Computed values

tetragonal Cu$_2$ZnPbS$_4$ (I-42m, tetragonal); optB88-vdW; density of states within about 0.2 eV of the Fermi level: 0.375 states/eV per atom
TaTiSi4 (Amm2), on the lattice of ZrTiSi4; r²SCAN; density of states within about 0.2 eV of the Fermi level: 0.465 states/eV per atom; Drude plasma energy (mean over directions): 4.027 eV; resistivity times mean free path, ρλ (mean over directions): 14.09 10⁻¹⁶ Ω m²
rhombohedral AgInTe$_2$ (silver indium telluride) (R3m, rhombohedral); r2SCAN+SOC; density of states within about 0.2 eV of the Fermi level: 0.121 states/eV per atom
hexagonal Si$_3$C (P6$_3$mc, hexagonal); r2SCAN+rVV10; density of states within about 0.2 eV of the Fermi level: 0.139 states/eV per atom
monoclinic CsLiO$_2$Cl (Cm, monoclinic); WC; density of states within about 0.2 eV of the Fermi level: 0.874 states/eV per atom
tetragonal ordered Mg$_{1.5}$Zn$_{0.5}$In (P4/mmm, tetragonal); r2SCAN+SOC; density of states within about 0.2 eV of the Fermi level: 0.377 states/eV per atom
Fe3PdO (Pm-3m); optB86b-vdW+SOC; density of states within about 0.2 eV of the Fermi level: 0.910 states/eV per atom; largest spin moment on one atom: 2.565 μB; largest orbital moment on one atom, in size: 0.069 μB
GaSb3Se4Te2 (R3m); r²SCAN; density of states within about 0.2 eV of the Fermi level: 0.052 states/eV per atom
tetragonal Ti$_4$NiPd (P4/mmm, tetragonal); HSE06; density of states within about 0.2 eV of the Fermi level: 0.506 states/eV per atom
tetragonal Hf$_3$Rh$_2$Pt (P4/mmm, tetragonal); PBEsol (remark: doubtful); density of states within about 0.2 eV of the Fermi level: 0.913 states/eV per atom
orthorhombic TiMo$_2$TaSi$_4$ (Pmm2, orthorhombic), +3% uniaxial strain along [010], other dimensions held; LDA; density of states within about 0.2 eV of the Fermi level: 0.471 states/eV per atom
VW (P21/m); SOGGA11; density of states within about 0.2 eV of the Fermi level: 1.003 states/eV per atom; mean Fermi velocity: 3.878 10⁵ m/s; energy relative to the Cmmm structure: -2.85 meV/atom
hexagonal CaPtAs (P-6m2, hexagonal), on the lattice of LaPtAs; HSE06; density of states within about 0.2 eV of the Fermi level: 0.391 states/eV per atom; mean Fermi velocity: 6.902 10⁵ m/s
Zr3NiN (Cmcm); AM05; density of states within about 0.2 eV of the Fermi level: 0.508 states/eV per atom
Sc2CuSi2 (P4/mbm); WC; density of states within about 0.2 eV of the Fermi level: 0.557 states/eV per atom
BaCuBi (P-6m2); AM05; density of states within about 0.2 eV of the Fermi level: 0.230 states/eV per atom; mean Fermi velocity: 2.152 10⁵ m/s
orthorhombic VWPd$_2$ (Cmmm, orthorhombic); HISS+SOC; density of states within about 0.2 eV of the Fermi level: 0.384 states/eV per atom; mean Fermi velocity: 5.208 10⁵ m/s
cubic HfTaNbCu (F-43m, cubic); r²SCAN; density of states within about 0.2 eV of the Fermi level: 0.795 states/eV per atom; mean Fermi velocity: 3.583 10⁵ m/s; Drude plasma energy (mean over directions): 4.704 eV; resistivity times mean free path, ρλ (mean over directions): 9.706 10⁻¹⁶ Ω m²
orthorhombic CrB$_4$ (chromium tetraboride) (Immm, orthorhombic), -0.8% biaxial strain in the (001) plane; vdW-DF3-opt1; density of states within about 0.2 eV of the Fermi level: 0.099 states/eV per atom; energy relative to the unstrained cell: 1.971 meV/atom; mean in-plane stress, positive in tension: -5.445 GPa
hexagonal Au$_3$Al (P6$_3$/mmc, hexagonal); AM05; density of states within about 0.2 eV of the Fermi level: 0.313 states/eV per atom
cubic Cu$_3$AsS$_4$ (P-43m, cubic), +1% uniaxial strain along [110]; PBEsol; density of states within about 0.2 eV of the Fermi level: 0.315 states/eV per atom; energy relative to the unstrained cell: 0.425 meV/atom; uniaxial stress, positive in tension: 0.770 GPa
tetragonal Mo$_3$Cu$_2$ (I4/mmm, tetragonal); mBEEF; density of states within about 0.2 eV of the Fermi level: 0.813 states/eV per atom
Sc3Pt2 (P-3m1); AM05+SOC; density of states within about 0.2 eV of the Fermi level: 0.567 states/eV per atom
tetragonal ZrTi$_2$Ag (P4/mmm, tetragonal); PBEsol+SOC; density of states within about 0.2 eV of the Fermi level: 0.959 states/eV per atom; mean Fermi velocity: 2.222 10⁵ m/s
cubic HfAgCuIn (F-43m, cubic); LDA; density of states within about 0.2 eV of the Fermi level: 0.334 states/eV per atom; mean Fermi velocity: 7.156 10⁵ m/s
tetragonal YCuSn (P4/nmm, tetragonal); PBEsol; density of states within about 0.2 eV of the Fermi level: 0.326 states/eV per atom; shear modulus (Hill average): 40.48 GPa; Young's modulus (Hill average): 104.4 GPa; elastic constant C11: 140.9 GPa; elastic constant C12: 40.82 GPa; elastic constant C13: 60.14 GPa
rhombohedral Hf$_2$ZnAl$_3$ (R-3m, rhombohedral); SCAN; density of states within about 0.2 eV of the Fermi level: 0.408 states/eV per atom
tetragonal Ti$_2$TaIn (P4/mmm, tetragonal); WC; density of states within about 0.2 eV of the Fermi level: 0.973 states/eV per atom; mean Fermi velocity: 3.312 10⁵ m/s
trigonal Ta$_2$TiSi$_2$C$_5$ (P3m1, trigonal); r²SCAN; density of states within about 0.2 eV of the Fermi level: 0.280 states/eV per atom
rhombohedral Hf$_2$GaC (R-3m, rhombohedral), +1.5% uniaxial strain along [11-20], other dimensions held; HISS; density of states within about 0.2 eV of the Fermi level: 0.222 states/eV per atom; mean Fermi velocity: 6.892 10⁵ m/s; energy relative to the unstrained cell: 3.703 meV/atom; uniaxial stress, positive in tension: 4.791 GPa
Fe5Al4Si (P4/mmm), +3% biaxial strain in the (110) plane, other dimensions held; optB86b-vdW; density of states within about 0.2 eV of the Fermi level: 1.094 states/eV per atom; spin polarisation near the Fermi level: -61.95 %; largest spin moment on one atom: 0.791 μB
rhombohedral BaAg$_3$Si (R3m, rhombohedral); PBEsol+SOC; density of states within about 0.2 eV of the Fermi level: 0.355 states/eV per atom